Zr₂N(001) slab (I4₁/amd) | PBEsol | work function Φ: 3.30 eV
Zn₅I₂O₁₂ (P312) | r2SCAN | average volume per atom: 10.8 Å³/atom
Cu₂LiB₃S₆ (I4̄2d) | r2SCAN+rVV10 | average volume per atom: 14.1 Å³/atom
Hf₉In₄N₆(0001) slab (P3̄m1) | r2SCAN | surface energy γ: 0.74 J m⁻²
CrB-type ScSi (Cmcm) | PBEsol | elastic shear modulus: 74 GPa | Young's modulus: 182 GPa
SnSi9 (I-4) | HSE06 | calculated smallest direct gap: 1.74 eV | calculated SOC-corrected band gap: 1.07 eV
Ti₃Cu₂O₇ (P1̄) | r2SCAN+U | formation enthalpy: -2.57 eV per atom
SbSiTe3 (R-3) | r2SCAN+rVV10 | average volume per atom: 32.4 Å³/atom
VTiCuO₅ (P1̄), spin-paired calculation | r2SCAN | formation enthalpy: -2.41 eV per atom
AlMg₂CuTe₄ (Pc) | derived from HSE06, and from the study of doping limits (r2SCAN+rVV10, against HSE06's band edges) | separation of the n-type and p-type Fermi-level pinning energies: 0.78 eV
AlGa₃Sm₄Sr₄O₁₆ (Cm) | HSE06 (remark: 4f levels left out) | calculated band gap: 5.50 eV
RaCl₂ (Pnma) | r2SCAN+rVV10 | formation enthalpy: -2.97 eV per atom